Calculated properties

PBE0-D3(BJ)/SMD//B3LYP-D4 run on aqueous reaction H2F2O2Si2 (SMILES F[Si]1(F)O[SiH2]O1) + H3PO4 → SiF2(OSiH2OH)(OP(O)(OH)2), purely implicit solvation in pure water, undissociated molecules at 1 M (remark: checked against only a few measurements) finished: Gibbs energy of reaction at 25 °C = -95.2 kJ/mol
DLPNO-CCSD(T)/CBS//B3LYP-D4 plus ωB97M-V/SMD solvation run on aqueous reaction H3PO4 + Ga(OH)2(NHGaF2(H2O))(H2O) → P(O)(OH)2(OGaF2(H2O)) + Ga(OH)2(NH2)(H2O), purely implicit solvation in pure water, undissociated molecules at 1 M (remark: checked against only a few measurements) finished: Gibbs energy of reaction at 25 °C = -31.3 kJ/mol
DLPNO-CCSD(T)/CBS//B3LYP-D4 plus ωB97M-V/SMD solvation run on conversion of H₂O and Si(OH)₂(CF₃)(OSiH₃) to SiH₃(OH) and Si(OH)₃(CF₃) in an aqueous medium, purely implicit solvation in pure water, undissociated molecules at 1 M (remark: checked against only a few measurements) finished: Gibbs energy of reaction at 25 °C = 5.6 kJ/mol
r²SCAN-D4/SMD//B3LYP-D4 run on conversion of NH₂OH and SiH₂(GeH₃)₂ to SiH(GeH₃)₂(ONH₂) and H₂ in an aqueous medium, purely implicit solvation in pure water, undissociated molecules at 1 M (remark: checked against only a few measurements) finished: Gibbs energy of reaction at 25 °C = -41.2 kJ/mol
LC-ωPBE-D3(BJ)/SMD//B3LYP-D4 run on conversion of Br₂ and GeH₂(SiH₃)₂ to SiH₃Br and GeH₂Br(SiH₃) in an aqueous medium, purely implicit solvation in pure water, undissociated molecules at 1 M (remark: checked against only a few measurements) finished: Gibbs energy of reaction at 25 °C = -254.6 kJ/mol
r²SCAN-D4/SMD//B3LYP-D4 run on the aqueous reaction NH2OH + SiH(OH)3 → Si(OH)3(ONH2) + H2, undissociated molecules at 1 mol/L in pure water, no explicit solvent (remark: checked against only a few measurements) finished: Gibbs energy of reaction at 25 °C = -81.6 kJ/mol
DLPNO-CCSD(T)/CBS//B3LYP-D4 plus ωB97M-V/SMD solvation run on formation of Ga(OH)₂(NH₂)(H₂O) and GaF₂Cl(H₂O) from HCl and Ga(OH)₂(NHGaF₂(H₂O))(H₂O) in aqueous solution, purely implicit solvation in pure water, undissociated molecules at 1 M (remark: checked against only a few measurements) finished: Gibbs energy of reaction at 25 °C = -62.0 kJ/mol
ωB97M-V/SMD//B3LYP-D4 run on aqueous reaction H3PO4 + C6H10O3Si2 (SMILES O[Si](O)(O[SiH3])c1ccccc1) → C6H9O6PSi (SMILES O=P(O)(O)O[Si](O)(O)c1ccccc1) + SiH3(OH), purely implicit solvation in pure water, undissociated molecules at 1 M (remark: checked against only a few measurements) finished: Gibbs energy of reaction at 25 °C = 8.2 kJ/mol, electronic energy of reaction = 2.3 kJ/mol
LC-ωPBE-D3(BJ)/SMD//B3LYP-D4 run on reaction H₂O + In(NH₂)₂(NH₃)(NHIn(NH₂)₂(NH₃)) → In(OH)(NH₂)₂(NH₃) + In(NH₂)₃(NH₃) in aqueous solution, purely implicit solvation in pure water, undissociated molecules at 1 M (remark: checked against only a few measurements) finished: Gibbs energy of reaction at 25 °C = -19.7 kJ/mol
PBE0-D3(BJ)/SMD//B3LYP-D4 run on conversion of Si(NH₂)₃(SiH₃) and H₂O to Si(OH)(NH₂)₃ and SiH₄ in an aqueous medium, purely implicit solvation in pure water, undissociated molecules at 1 M (remark: checked against only a few measurements) finished: Gibbs energy of reaction at 25 °C = -106.2 kJ/mol
LC-ωPBE-D3(BJ)/SMD//B3LYP-D4 run on conversion of NH₂OH and GeH(OH)(GeH₃)₂ to GeH(OH)(GeH₃)(ONH₂) and GeH₄ in an aqueous medium, purely implicit solvation in pure water, undissociated molecules at 1 M (remark: checked against only a few measurements) finished: Gibbs energy of reaction at 25 °C = -4.5 kJ/mol
LC-ωPBE-D3(BJ)/SMD//B3LYP-D4 run on conversion of HOCl and SiH(OH)(SiH₃)₂ to HCl and Si(OH)₂(SiH₃)₂ in an aqueous medium, purely implicit solvation in pure water, undissociated molecules at 1 M (remark: checked against only a few measurements) finished: Gibbs energy of reaction at 25 °C = -350.5 kJ/mol